DFT results

compound, system, method, remark, mean length of the Ca atom's bonds to the host (in an adatom's place) [Å], average Ca–host bond length for Ca in the second atomic layer [Å], "mean Ca-host bond length, fourth atomic layer [Å]", mean distance from calcium in the sixth atomic layer to its bonded host neighbours [Å]
clean Ga-adatom GaN(000-1)-(2×2) surface, "neutral Ca atom on Ga's site, slab model with a 1.05 nm² lateral cell", r2SCAN+rVV10, the polar slab has an unscreened field, 2.31, 2.32, 2.23, 2.37